Calculated properties

At the DFT-PBE level, a (110) slab of CsCl-type SiCo (film thickness 9.8 Å) shows a magnetic moment of 0.23 μB per atom.

At the DFT-PBEsol level, As2PN5 in Cm shows a mean distance from P to its 4 nearest neighbours of 1.767 Å and a mean distance from As to its 4 nearest neighbours of 1.824 Å.

At the RPBE level, a (010) slab of Ge2 Ni1 Pt1 in #31 (film thickness 16.7 Å) shows a density of states within about 0.2 eV of the Fermi level of 0.414 states/eV per atom.

According to DFT (r2SCAN), a (001) slab of B1 AgCl (film thickness 5.4 Å) has a theoretical smallest direct gap of 2.730 eV. Experimentally, bulk AgCl (Fm-3m) has a smallest direct gap of 5.15 eV (single crystal, direct transition at zone centre).

According to DFT-PBE, a neutral Si vacancy in NiSi2 in Fm-3m (24-atom cell, Ni-rich) has a formation energy of 0.24 eV.

At the hybrid DFT (HSE06) level, oxygen replacing fluorine (next to 1 Hg) in Cs2 F4 Hg1 in #139 (-1.5% biaxial strain in the (001) plane (indexed on the ordered cell), 1 in 20) shows a theoretical widest gap near the Fermi level of 2.006 eV, a theoretical gap between filled and empty levels of 1.776 eV, a net spin moment of the cell of 1 μB and a largest spin moment on one atom of 0.469 μB.

According to PBE+D3(BJ), Sb substituting for Se (site 2 of 3) in W2SSe3 in P3m1 (1 in 12) has a theoretical widest gap near the Fermi level of 0.646 eV and a theoretical gap between filled and empty levels of 0.000 eV.

At the DFT-PBEsol level, a sheet of Nb1 S1 Te1 (remark: doubtful) shows a work function of 4.99 eV.

According to HSE06@PBE, oxygen replacing nitrogen (site 4 of 8) in ordered Ge$_{1.5}$Si$_{1.5}$N$_4$ in #6 (12.5% O-doped) has a theoretical widest gap near the Fermi level of 1.303 eV, a theoretical gap between filled and empty levels of 1.127 eV, a net spin moment of the cell of 1 μB and a largest spin moment on one atom of 0.205 μB.

At the r2SCAN+rVV10 level, a (010) slab of Al3 As1 Bi3 In1 in #8 (film thickness 11.1 Å) shows an electron affinity of 4.11 eV.

According to DFT-PBE, a (010) slab of marcasite-type CuSe$_2$ (film thickness 15.3 Å) (remark: doubtful: it includes the strain energy of another functional's geometry) has a surface energy of 0.09 J/m².

At the HSE06@PBE level, a neutral silicon-site vacancy in alpha-cristobalite SiO$_2$ (24-atom simulation cell) shows a theoretical widest gap near the Fermi level of 3.573 eV, a theoretical gap between filled and empty levels of 2.469 eV, a net spin moment of the cell of 4 μB and a largest spin moment on one atom of 0.571 μB. Experiment gives undoped SiO2 (amorphous) a band gap of 8.9 eV (approximate).

At the DFT (LDA) level, a (11-20) slab of ordered Sc$_{0.5}$Al$_{0.5}$N in #160 (film thickness 4.8 Å) shows a theoretical band gap of 1.43 eV.

At the DFT-PBE level, a neutral phosphorus-site vacancy in In4 N1 P3 in #215 (32-atom simulation cell) shows a density of states within about 0.4 eV of the Fermi level of 0.142 states/eV per atom.

At the DFT (r2SCAN) level, a neutral tantalum self-interstitial in ordered TaAs$_{0.5}$P$_{0.5}$ in #44 (36-atom simulation cell) shows a density of states within about 0.4 eV of the Fermi level of 0.279 states/eV per atom.

According to DFT-PBEsol, Ge3 Se1 Sn2 Te4 in #8 has a formation energy of -0.18 eV per atom.

According to DFT (LDA), sulfur replacing nitrogen (site 1 of 4) in ordered Ga$_{0.25}$Al$_{0.75}$N in #156 (1 out of 16) has a lattice constant a of 3.146 Å, a lattice constant c of 10.19 Å, a mean distance from the doped site to its 4 nearest neighbours of 2.243 Å and a change in volume per atom of 4.351 %.

According to PBE+D3(BJ), Sb1 Se4 Ta1 in #8 has a volume of 24.1 Å³ per atom.

At the DFT-PBEsol level, a (010) slab of Al1 Ti1 in #12 (film thickness 7.3 Å) shows a density of states within about 0.2 eV of the Fermi level of 0.940 states/eV per atom.

According to PBE+D3, Ge1 N2 O1 Si1 in #8 has a theoretical smallest direct gap of 3.720 eV.

According to DFT-PBE, Pd3 Ti2 in #63 has a density of states within about 0.2 eV of the Fermi level of 0.814 states/eV per atom.

At the DFT-PBEsol level, Ag1 Cl6 Cs2 Y1 in #225 shows a lattice constant a of 10.57 Å. Experimentally, it has a = 10.693 Å (elpasolite (cubic K2NaAlF6 type), powder X-ray diffraction).

According to PET-OMat-S (machine-learned potential), a neutral tellurium-site vacancy (site 3 of 8) in Ge1 Sb4 Sn1 Te8 in #1 (relative to the pure elements, supercell of 28 atoms) (remark: doubtful) has a formation energy of 1.24 eV.

At the DFT-PBEsol level, a (001) slab of Li1 Sc1 Te4 in #14 (film thickness 13.9 Å) shows an ionization energy of 4.92 eV.